First-principles data

Task: estimate the derived from HSE06, and from the study of a defect (r2SCAN, against HSE06's band edges, with one trapped carrier's self-interaction removed) result for a beryllium-for-aluminum substitution in ordered NaAgGa0.25Al1.75O4 in P3m1, no. 156.
Answer: energy separation between the dopant's acceptor level and the closer band edge 0.67 eV

Task: estimate the a fit to the RPA's screening (on r2SCAN's bands) result for CdPt3O6 in Cmmm, no. 65.
Answer: inverse screening radius 1.43 Å⁻¹

Task: estimate the r²SCAN result for La3BiMgO4 in I4mm, no. 107.
Answer: atomic volume 18.7 Å³/atom

Q: What does r2SCAN+rVV10 give for Sr8Sb5Br in I-4, no. 82?
A: The shear modulus G is 21 GPa and the Young modulus is 51 GPa.

Q: What does r2SCAN+rVV10 give for InHf3S6 in Cm, no. 8?
A: The net magnetization is 0.00 μB per atom.

Task: estimate the r²SCAN result for a MgPtGa(1 1 0) slab in F-43m, no. 216.
Answer: E_vac − E_F 3.96 eV

Task: estimate the r²SCAN result for Na4Mg4RhBi3 in C2/m.
Answer: incompressibility 26 GPa

Q: What does r²SCAN give for a neutral Ga vacancy in Rb4Li4Cu2Ga2Se5S3 in C2 (Ga-rich)?
A: The ΔE_f is 2.53 eV.